orthorhombic B4Al2P5As (Pmm2) by r²SCAN (remark: doubtful: the gap is so narrow that the bands may be inverted) => CBM effective mass 0.34 mₑ
tetragonal TiPdZn2 (P4/mmm), -0.8% equibiaxial strain in (100) by GGA-PBEsol => V/N 14 Å3/atom